DFT results

Formula & Symmetry & System & Functional & Remark & Result & experimental value \\
\hline
S$_2$Se$_2$VW & - & two-dimensional structure & PBE & doubtful: the average over energy may be far from the value at the Fermi level itself, and can even change the other way & density of states within about 0.2 eV of the Fermi level 0.467 states/eV per atom & - \\
rhombohedral Cr$_2$NF & R$\bar{3}$m & at the lattice parameters of Fe$_2$NF & PBEsol & doubtful & density of states within about 0.2 eV of the Fermi level 0.954 states/eV per atom; mean Fermi velocity 2.060 10⁵ m/s & - \\
RuSi2 & I4/mmm & on the lattice of RuAl2 & AM05 & - & density of states within about 0.2 eV of the Fermi level 0.765 states/eV per atom; mean Fermi velocity 4.501 10⁵ m/s & - \\
rhombohedral Ru$_4$Mo$_3$ & R$\bar{3}$m & - & PBE & - & density of states within about 0.2 eV of the Fermi level 1.205 states/eV per atom & - \\
cubic TaGe & F$\bar{4}$3m & - & r²SCAN+SOC & - & density of states within about 0.2 eV of the Fermi level 0.710 states/eV per atom; mean Fermi velocity 4.103 10⁵ m/s & - \\
orthorhombic Cd$_3$In & Immm & -0.8% uniaxial strain parallel to [100] & PBE+D3(BJ) & - & density of states within about 0.2 eV of the Fermi level 0.326 states/eV per atom; mean Fermi velocity 12.28 10⁵ m/s; uniaxial stress, positive in tension -0.736 GPa & - \\
hcp Mg & P6$_3$/mmc & +3% (10$\bar{1}$0) biaxial strain, out-of-plane dimension fixed & PBEsol & - & density of states within about 0.2 eV of the Fermi level 0.431 states/eV per atom; energy relative to the unstrained cell 9.435 meV/atom; mean in-plane stress, positive in tension 2.248 GPa & - \\
CrB-type HfAl & - & - & MS2 & - & density of states within about 0.2 eV of the Fermi level 0.540 states/eV per atom; mean Fermi velocity 5.030 10⁵ m/s & - \\
cubic Sn$_3$SiGe$_4$ & P$\bar{4}$3m & ε$_{biax}$ = +0.8% in the (001) plane & PBE & - & density of states within about 0.2 eV of the Fermi level 0.038 states/eV per atom; energy relative to the unstrained cell 0.880 meV/atom; mean in-plane stress, positive in tension 0.699 GPa & - \\
rhombohedral HfVCN & R3m & - & LDA & - & density of states within about 0.2 eV of the Fermi level 0.429 states/eV per atom; mean Fermi velocity 4.162 10⁵ m/s & - \\
cubic LaB$_6$ & Pm$\bar{3}$m & - & PBEsol & - & density of states within about 0.2 eV of the Fermi level 0.129 states/eV per atom; shear modulus (Hill average) 134.3 GPa; Young's modulus (Hill average) 323.1 GPa; elastic constant C11 489.3 GPa; elastic constant C12 26.81 GPa; elastic constant C44 91.87 GPa & Young's modulus 479 GPa (CaB6 type), C11 453 GPa, C12 18 GPa (single crystal, 200 K, ultrasonic), C44 90.1 GPa (single crystal, 300 K, sound velocity) \\
rhombohedral InFeO$_3$ & R3c & FM & WC & - & density of states within about 0.2 eV of the Fermi level 0.636 states/eV per atom; spin polarisation near the Fermi level -59.05 %; largest spin moment on one atom 2.420 μB & - \\
Au5Sb & R32 & - & PBE+D3(BJ) & - & density of states within about 0.2 eV of the Fermi level 0.274 states/eV per atom & - \\
tetragonal AgCu$_2$AuSn$_2$ & I4mm & ε$_{biax}$ = +2% in the (100) plane & PBE & - & density of states within about 0.2 eV of the Fermi level 0.343 states/eV per atom; energy relative to the unstrained cell 4.921 meV/atom; mean in-plane stress, positive in tension 1.937 GPa & - \\
hexagonal NbMoN$_2$ & P$\bar{6}$m2 & - & LDA & - & density of states within about 0.2 eV of the Fermi level 0.428 states/eV per atom; mean Fermi velocity 4.111 10⁵ m/s & - \\
cubic GaPb$_3$ & Fm$\bar{3}$m & - & PBE & doubtful & density of states within about 0.2 eV of the Fermi level 0.637 states/eV per atom; mean Fermi velocity 9.441 10⁵ m/s & - \\